Simulation summary

MnPt3Cu [Cmcm, No. 63], (001) facet, 5.8 Å slab / PBEsol (remark: not the ground state) / work function: 5.21 eV
Hf3Ti4TaN8 [R-3m, No. 166], neutral Ti_Hf center, 32-atom supercell, referenced to the pure elements / r2SCAN (remark: doubtful) / formation energy: -0.21 eV